Computed values

- a-InGaZnO₄, H on metal at an O vacancy holding one H (charge +1): LAK on r²SCAN geometries (remark: such values missed their lab check, which had only other elements; a learned potential made the glass; some sites aren't minima in HSE06; some sites include a lasting rearrangement of the glass) size of the quadrupole coupling C_Q of ²H (mean over the 8 sites where it's bonded to 2 In) 0.054 MHz, size of the quadrupole coupling C_Q of ²H (mean over the 7 sites where it's bonded to 1 In and 1 Ga) 0.058 MHz, size of the quadrupole coupling C_Q of ²H (mean over the 3 sites where it's bonded to 1 In, 1 Ga and 1 Zn) 0.062 MHz, size of the quadrupole coupling C_Q of ²H (mean over the 9 sites where it's bonded to 1 In and 1 Zn) 0.055 MHz, size of the quadrupole coupling C_Q of ²H (mean over the 3 sites where it's bonded to 1 In and 2 Zn) 0.036 MHz, size of the quadrupole coupling C_Q of ²H (mean over the 3 sites where it's bonded to 2 Zn) 0.063 MHz
- amorphous In-Ga-Zn oxide (In:Ga:Zn = 3:1:1), H on metal at an O vacancy holding two H (charge 0): DFT-r2SCAN (remark: such values missed their lab check, which had only other elements; a learned potential made the glass) ²H C_Q magnitude (mean of 8 sites) 0.067 MHz, smallest ²H NMR quadrupolar coupling magnitude C_Q in a set of 8 sites 0.058 MHz, ²H C_Q magnitude (max. of 8 sites) 0.076 MHz, 1σ dispersion in the magnitude of C_Q (e²qQ/h) for ²H over 8 sites 0.007 MHz